Simulation summary

compound  space group  method  V/N [Å3/atom]
La2Ni4ZnGe3  P4mm  DFT (PBEsol)  16.9
Zr3SiO8  I-42m  DFT (r2SCAN)  10.7
AgAlSiTe4  I-4  DFT (r2SCAN)  31.1
As4Te3Se3  R3m  r²SCAN+D4  25.8
NaNdW2O8  I-4  DFT (r2SCAN)  13.4
Sb2Cl7F3  C2  r²SCAN+D4  26.4
AsTeSe  C2/m  HSE06+D3  25.9
Ca4Ta2O9  P-3c1  DFT (r2SCAN)  13.4